low-density a-InGaZnO4 (ρ = 4.75 g/cm³), O atom (neighbours Ga at 1.83 Å (which has 3 O), In at 2.03 Å (5 O), Zn at 2.10 Å (4 O); 3.14 Å from the defect) at an O vacancy (charge 0; the missing O was bonded to 1 In, 1 Ga and 1 Zn; nearest metals In at 1.6 Å, Ga at 1.7 Å, Zn at 1.8 Å, In at 3.7 Å and Zn at 4.0 Å) / HSE06 on r2SCAN geometries (remark: such values missed their lab check; a learned potential made the glass) / quadrupole coupling C_Q of ¹⁷O: -5.23 MHz / field-gradient asymmetry η: 0.59